compound	space group	case	method	remark	result
Ti/RuAl(110) (single adatom, bare surface)	-	-	RPBE	the same calculation in r2SCAN+rVV10 missed its lab check on barriers	hopping diffusion barrier E_hop along the lowest-barrier direction 1.135 eV; ΔE_hop, second easiest direction 1.161 eV
NiSi	Pnma, orthorhombic	randomly distributed substitutional Mg on Si sites, 3.1 per 100 lattice sites, or 6% of the Si sites, atoms at rest, averaged over directions	r²SCAN + Kubo-Greenwood on PBEsol geometries	over 15% unsure, as the sampled cells differ	electrical resistivity in the T → 0 limit 23.8 μΩ-cm; residual resistivity per unit defect concentration 7.6 μΩ cm per % of sites
additional Ar atom in a-Ti35Al15N50	-	in one cell, at the highest saddle of the easiest endless path, with nearby atoms Ti 2.41, Ti 2.49, Ti 2.60, N 2.64, N 2.66, Ti 2.66, N 2.72, N 2.76, Ti 2.84 Å away, without zero-point energy	RPBE on rescaled r²SCAN geometries	not checked against measurements; the glass itself settled at a site, which makes this unsure; a most stable site has a host atom moved to another place, and a lower one may have been missed; an unconverged hop may be higher; for H in metallic glasses such barriers are mostly above the measured ones; a learned potential made the glass	diffusion barrier 4.55 eV
transition state in the aqueous cleavage of the Zn-O bond of Zn(OH)(H2O)2-OZn(OH)(H2O)2 (a cluster model of an oxide of In, Ga, Zn or Sn, such as IGZO or ITO) by water (helped by NH3)	-	3 further explicit waters, etchant at 1 mol/L, hydrolysis; at this point: Zn-O breaks	B3LYP-D4/C-PCM	-	interatomic distance r(Zn-O) for the bond to the departing group 2.583 angstrom; imaginary frequency (absolute value) 120 cm^-1
product complex of the gas-phase ligand exchange Mo(CH2CHCH2)Cp(CO)2 + TiCl4 → MoCpCl(CO)2 + Ti(CH2CHCH2)Cl3	-	singlet	ωB97X-D3(BJ)	-	ΔS(298 K, 1 bar) relative to separated reactants -165.5 J/(mol K); length of the extra molybdenum-chlorine bond connecting the two reaction partners 2.53 angstrom; Mayer bond order for the additional inter-reactant Mo-Cl bond 0.53; overall charge on the first reactant's atoms by Hirshfeld (stockholder) partitioning 0.31 e
Sb on Ru's site in amorphous Ru50Ti50	-	mean over sites	r2SCAN meta-GGA	not checked against measurements; a learned potential made the glass; some hops end in hardly any well; sites were chosen for an easy hop of the host's atom	migration barrier into a neighboring Ru vacancy 0.49 eV
amorphous Al2O3/amorphous SiO2 heterostructure	-	Al atom (bonded to 3 O at 1.74 to 1.89 Å and 1 Al at 2.67 Å; 1.4 Å from the defect's centre; at the interface) at an O vacancy (charge 0; 0.5 Å into the amorphous Al2O3 from the interface) in a stack	r²SCAN ΔSCF on HSE06 geometries	atoms' shifts narrowly missed their lab check; one small model of the interface; the frozen core made Al's shifts 12% off in test molecules	Al 2p core-level shift with respect to the mean binding energy in the interior of a-Al2O3 without the defect -0.57 eV
chlorinated rutile TiO2(110), with 2.6 terminal Cl and 2.6 bridging Cl per nm²	-	C atom (bonded to H and 2 O) of intact adsorbed HCOOH, coverage 0.87 per nm²	HSE06 ΔSCF on r²SCAN+rVV10 geometries	its lab check passed, but had no case like this; less sure, as electrons probably drifted into a level that the hole pulls down	C 1s binding energy (referenced to the vacuum level of the adsorbate-free surface, calibrated to one measured line) 295.86 eV